First-principles data

r2SCAN+rVV10 gives trigonal Zn2InCrS5 in P3m1 a formation enthalpy of -0.8 eV atom⁻¹.